Computed values

ordered ZnSe0.5Te0.5 (P3m1), -1.2% [0001] uniaxial strain / HSE06@PBE / calculated smallest direct gap: 1.377 eV [experiment: unstrained ZnSe0.5Te0.5 (alloy, F-43m): band gap = 2.3 eV]
In3P2As (P3m1), +0.75% biaxial strain in the (0001) plane / GW (G₀W₀@PBE) / calculated smallest direct gap: 0.812 eV